DFT results

rhombohedral K₃ScCl₆ in R3̄, #148, uniaxial strain ε = +0.8% along [0001]
functional: HSE
calculated min. direct gap: 5.889 eV
elastic strain energy: 0.114 meV per atom
longitudinal stress in uniaxial tension (+) or compression (−): 0.144 GPa

SrMn2Sb2 in P-3m1, -2% biaxial strain in the (0001) plane
functional: HISS
remark: not the ground state; doubtful: it relaxed to a cell whose proportions differ from the given one's by over 8%
total magnetic moment per atom: 2.0 μB per atom